Computed values

Within DFT (r2SCAN), Al at infinite dilution in Mo3B2 [P4/mbm] is found to have an enthalpy of solution of Al substituting for B of 1.18 eV, a heat of solution of aluminum on the boron sublattice at the solubility limit of 2.20 eV and a volume change per Al atom substituting for B of 9.4 Å^3.